Calculated properties

## MgTl₂SnTe₄ (magnesium thallium tin telluride) in No. 121, Snᵢ (q = 0) center, cell size N_atoms = 32
HSE06 results
maximum host-atom displacement Δr_max: 1.729 Å

## BaPd₄SnP₂ (barium palladium tin phosphide) in No. 123, V_{Pd} (q = 0) center, cell size N_atoms = 32
r2SCAN results
maximum host-atom displacement Δr_max: 0.235 Å

## RbNaSe in P4/nmm, neutral Se interstitial, 24-atom cell
r2SCAN results
maximum host-atom displacement Δr_max: 1.192 Å

## RbAuS₂O₈ in No. 2, Cuᵢ (q = 0) center, cell size N_atoms = 36
HSE06 results
maximum host-atom displacement Δr_max: 0.968 Å